Computed values

Formula & Symmetry & Case & Method & Result \\
\hline
Al$_{5}$Ru$_{6}$Mo & Cmmm & - & r²SCAN & Im ε$_{inter}$ at ħω = 0.5 eV 47; Im ε$_{inter}$ at ħω = 0.75 eV 25; Im ε$_{inter}$ at ħω = 1 eV 17; Im ε$_{inter}$ at ħω = 1.25 eV 13; Im ε$_{inter}$ at ħω = 1.5 eV 12; Im ε$_{inter}$ at ħω = 2 eV 18 \\
CaAlB14 & Imma & - & r²SCAN & n(Al 3p) per atom summed over filled states 1.3; occupied Al 3p band centre relative to E$_{F}$ -9.53 eV; n(B 2p) per atom summed over filled states 2.4; occupied B 2p band centre relative to E$_{F}$ -6.73 eV \\
CrPdLiO$_{4}$ & Imma & - & r2SCAN+U & energy above the ground-state hull 0.0 meV per atom; mass per unit volume 5.17 g/cm³ \\
K2TlI3 & Immm & - & r2SCAN+rVV10 & mean net atomic charge of K from Bader analysis 0.83 e; mean net atomic charge of Tl from Bader analysis 0.59 e; mean net atomic charge of I from Bader analysis -0.75 e \\
SnRhBaGe & P4/nmm & - & r²SCAN & D(E$_{F}$) 0.38 per eV per atom \\
Ga$_{2}$Zn$_{2}$Mg$_{2}$Sr & R$\bar{3}$m & - & r²SCAN & distance between the nearest zinc and gallium atoms 2.54 Å; distance between the nearest magnesium and zinc atoms 2.84 Å; distance between the nearest strontium and gallium atoms 3.41 Å \\
Bi3InS6 & P21/m & - & r2SCAN+rVV10 & C11 65.4 GPa; C12 15.5 GPa; C13 21.8 GPa; C22 97.4 GPa; C23 31.3 GPa; C33 39.2 GPa \\
BaAlP$_{2}$O$_{8}$ & P$\bar{3}$m1 & - & HSE & maximum absolute local magnetic moment on O (atomic-sphere integration) 0.11 μ_B \\
Zn$_{2}$Pt$_{2}$LaCa & P$\bar{3}$m1 & - & r²SCAN & enthalpy of formation -0.88 eV per atom \\
pyrochlore gadolinium hafnate & - & 155Gd Mössbauer parameters & r²SCAN & gadolinium isomer shift δ$_{IS}$ (rel. to source in SmPd$_{3}$ matrix) 0.62 mm/s; Gd quadrupole coupling constant -8.83 mm/s; V$_{zz}$(Gd) -20.1 ×10²¹ V/m²; gadolinium electric field gradient (EFG) asymmetry parameter 0.00 \\
C$_{6}$H$_{8}$ClNO & P2$_{1}$/c & - & r2SCAN+rVV10 & avg. Bader vol. (C) 10.3 Å3; avg. Bader vol. (H) 4.4 Å3; avg. Bader vol. (O) 17.2 Å3; avg. Bader vol. (N) 12.7 Å3; avg. Bader vol. (Cl) 34.9 Å3 \\
AlRuNiY$_{2}$ & Imm2 & - & r²SCAN & C44 15.1 GPa; C55 52.3 GPa; C66 32.9 GPa \\
PtP$_{2}$O$_{6}$F$_{2}$ & P$\bar{3}$ & - & r2SCAN+rVV10 & mean net atomic charge of Pt from Bader analysis 1.87 e; mean net atomic charge of P from Bader analysis 3.90 e; mean net atomic charge of O from Bader analysis -1.34 e; mean net atomic charge of F from Bader analysis -0.82 e \\
Ca3LaZn4 & P4/mmm & - & r²SCAN & avg. Bader vol. (Ca) 15.5 Å3; avg. Bader vol. (La) 25.7 Å3; avg. Bader vol. (Zn) 31.9 Å3 \\
tetragonal BaPbO3 & I4/mcm & - & r²SCAN & n(Ba 5p) per atom summed over filled states 5.9; centroid of the occupied Ba 5p PDOS (E$_{VBM}$ = 0) -10.41 eV; n(Pb 6s) per atom summed over filled states 0.9; centroid of the occupied Pb 6s PDOS (E$_{VBM}$ = 0) -6.85 eV; n(Pb 6p) per atom summed over filled states 0.9; centroid of the occupied Pb 6p PDOS (E$_{VBM}$ = 0) -3.15 eV \\
AuHf4N3 (gold hafnium nitride) & P6_3/mmc, No. 194 & - & r²SCAN & mean net atomic charge of Au from Bader analysis -1.50 e; mean net atomic charge of Hf from Bader analysis 1.89 e; mean net atomic charge of N from Bader analysis -2.02 e \\